Simulation summary

r2SCAN+rVV10 run on diamond (111) face with all other surface sites capped by H atoms, reaction H2O(g) → OH* + H* (dissociative adsorption) at two neighbouring top atoms (bare C and bare C), in-plane supercell area 0.88 nm² (remark: a structure isn't fully relaxed) finished: ΔZPE‡ (transition state minus adsorbed state) = -0.07 eV